Compound, System, Theory, "d_Si-Ge (new bond, final state) [Å]", "d_Cl-Ge (new bond, final state) [Å]"
Ge(110) surface with all other surface sites capped by H, "reaction Si2Cl6(g) → Si2Cl5* + Cl* (dissociative adsorption) at two bonded surface atoms (bare Ge and bare Ge), surface cell area 1.36 nm²", r²SCAN+rVV10, 2.43, 2.21